Simulation summary

r2SCAN molecular dynamics run on Pt(111) without adsorbates, one impact of a neutral 14.3 eV Xe atom, incident at 45° from the normal, on a line that passes 1.59 Å from Pt at the top and 1.69 Å from Pt at the top, slab at 0 K (remark: one trajectory, not a mean) finished: kinetic energy of the atoms that stay (at the run's end, after 328 fs) = 2.64 eV, gain in potential energy (at the run's end, after 328 fs) = 1.98 eV, energy carried off by the damping that stands for the surrounding solid (at the run's end, after 328 fs) = 1.42 eV
r2SCAN molecular dynamics run on W(100) without adsorbates, one impact of a neutral 25 eV He atom, incident along the normal, on a line that passes 0.70 Å from W at the top and 1.57 Å from W 1.5 Å below the top, slab at 0 K (remark: one trajectory, not a mean) finished: kinetic energy of the atoms that stay (at the run's end, after 101 fs) = 0.45 eV, gain in potential energy (at the run's end, after 101 fs) = 0.87 eV, energy carried off by the damping that stands for the surrounding solid (at the run's end, after 101 fs) = 0.04 eV
r2SCAN molecular dynamics run on (100)-oriented Si slab with a 2×1 reconstruction and every dimer atom singly terminated by H, one impact of a neutral 25 eV He atom, incident along the normal, on a line that passes 1.92 Å from Si 1.2 Å below the top and 0.14 Å from Si 2.5 Å below the top, slab at 0 K (remark: the pseudopotentials make the closest collision's repulsion too low; one trajectory, not a mean) finished: kinetic energy of the atoms that stay (at the run's end, after 113 fs) = 1.16 eV, gain in potential energy (at the run's end, after 113 fs) = 8.40 eV, energy carried off by the damping that stands for the surrounding solid (at the run's end, after 113 fs) = 0.10 eV
r2SCAN molecular dynamics run on graphite(0001), one impact of a neutral 5 eV Ar atom, incident at 45° from the normal, on a line that passes 1.47 Å from C at the top and 0.92 Å from C at the top, slab at 0 K (remark: the total energy wasn't well conserved; one trajectory, not a mean) finished: kinetic energy of the atoms that stay (at the run's end, after 218 fs) = 1.32 eV, gain in potential energy (at the run's end, after 218 fs) = 0.62 eV, energy carried off by the damping that stands for the surrounding solid (at the run's end, after 218 fs) = 0.49 eV
r2SCAN molecular dynamics run on Mo(110), with half a layer of O in threefold hollows (2×1), one impact of a neutral 25 eV Ar atom, incident along the normal, on a line that passes 0.72 Å from O 1.1 Å above the top and 0.97 Å from Mo 0.1 Å below the top, slab at 0 K (remark: one trajectory, not a mean) finished: kinetic energy of the atoms that stay (at the run's end, after 314 fs) = 5.98 eV, gain in potential energy (at the run's end, after 314 fs) = 6.92 eV, energy carried off by the damping that stands for the surrounding solid (at the run's end, after 314 fs) = 7.52 eV
r2SCAN molecular dynamics run on pristine (100)-oriented Si0.5Ge0.5 surface with p(2×2)-ordered asymmetric dimers, one impact of a neutral 25 eV Ar atom, incident along the normal, aimed at a point 0.1 Å from the highest Si atom, on a line that passes 0.10 Å from Si 0.9 Å below the top and 1.97 Å from Ge 3.1 Å below the top, slab at 0 K (remark: one trajectory, not a mean) finished: kinetic energy of the atoms that stay (at the run's end, after 452 fs) = 3.61 eV, gain in potential energy (at the run's end, after 452 fs) = 12.09 eV, energy carried off by the damping that stands for the surrounding solid (at the run's end, after 452 fs) = 6.95 eV
r2SCAN molecular dynamics run on Cu(111) without adsorbates, one impact of a neutral 25 eV Ar atom, incident along the normal, aimed at a point 0.1 Å from the middle of the widest gap between the top atoms, on a line that passes 1.36 Å from Cu at the top and 1.47 Å from Cu at the top, slab at 0 K (remark: one trajectory, not a mean) finished: kinetic energy of the atoms that stay (at the run's end, after 244 fs) = 7.05 eV, gain in potential energy (at the run's end, after 244 fs) = 6.37 eV, energy carried off by the damping that stands for the surrounding solid (at the run's end, after 244 fs) = 9.16 eV
r2SCAN molecular dynamics run on amorphous SiO2 surface with a free OH density of 1.4 nm⁻², one impact of a neutral 15 eV Ar atom, incident along the normal, aimed at a point 0.1 Å from the middle of the widest gap between the top atoms, on a line that passes 0.78 Å from O 3.4 Å below the top and 1.48 Å from Si 3.7 Å below the top, slab at 0 K (remark: the total energy wasn't well conserved; one trajectory, not a mean; a learned potential made the glass) finished: kinetic energy of the atoms that stay (at the run's end, after 312 fs) = 4.47 eV, gain in potential energy (at the run's end, after 312 fs) = 4.32 eV, energy carried off by the damping that stands for the surrounding solid (at the run's end, after 312 fs) = 4.72 eV